Computed values

PBEsol run on Sr2AlAsO6 (Fm-3m, cubic), +2% [111] uniaxial strain, lateral dimensions fixed finished: lowest optical phonon at the zone centre (negative if imaginary) = 71.97 cm⁻¹
r²SCAN run on RbBaHgSb (F-43m) finished: lowest optical phonon at the zone centre (negative if imaginary) = 41.50 cm⁻¹, mean lattice thermal conductivity at 300 K = 0.441 W/(m K), mean lattice thermal conductivity at 300 K with a single isotope of each element = 0.441 W/(m K)
PBEsol run on Cd4ZnSTe4 (R3m, rhombohedral), (11-20) plane strained biaxially by -0.5% (remark: without LO-TO splitting) finished: highest zone-center phonon frequency = 270 cm-1
PBEsol run on Pb3SiO8 (Cmmm, orthorhombic) finished: volume = 12.4 Å³/atom
TM run on HfTi2In (P4/mmm, tetragonal) (remark: doubtful) finished: mean Fermi velocity = 2.103 10⁵ m/s
MS0 run on IrSn2 (Fm-3m, cubic) finished: formation energy = -0.36 eV/atom
PBEsol run on Ca4YScS6 (C2/m), on the lattice of Ca4YScSe6 finished: lowest optical phonon at the zone centre (negative if imaginary) = 104.0 cm⁻¹
r²SCAN run on Zr2ZnAl3 (R-3m, rhombohedral) finished: density = 5.269 g/cm³, mean distance to the nearest neighbour = 2.772 Å, lattice constant a = 5.305 Å, lattice constant c = 12.75 Å, mean distance from the Zr site to its 16 nearest neighbours = 3.126 Å
HSE06+BSE run on Ba2MgS2I2 (I4/mmm, tetragonal) finished: refractive index at 589 nm with excitons = 2.340
HSE06 run on AlBNP (Pmc21, orthorhombic), +3% biaxial strain in (100), no Poisson relaxation finished: computed band gap = 1.66 eV
r²SCAN run on Cd2SiO4 (P-3m1) finished: density = 5.697 g/cm³, mean distance to the nearest neighbour = 1.838 Å, lattice constant a = 6.419 Å, lattice constant c = 5.177 Å, mean distance from the Cd site to its 6 nearest neighbours = 2.330 Å
r2SCAN+rVV10 run on Pt2InF8 (C2/m, monoclinic) finished: formation energy = -1.79 eV/atom
PBEsol run on Cd6Se3STe2 (C2, monoclinic) finished: bulk modulus = 49 GPa
Stillinger-Weber (force field) run on ZnHgTe2 (P3m1, trigonal), (11-20) plane strained biaxially by -3% finished: energy relative to the unstrained cell = 13.35 meV/atom, mean in-plane stress, positive in tension = -2.344 GPa
r²SCAN run on K2Ca2SbAs (P4mm, tetragonal) (remark: doubtful) finished: hole mass (harmonic mean over directions) = 3.485 m_e
PET-OMat-S (machine-learned potential) run on Lu2NiZn (Fm-3m) finished: volume = 19.3 Å³/atom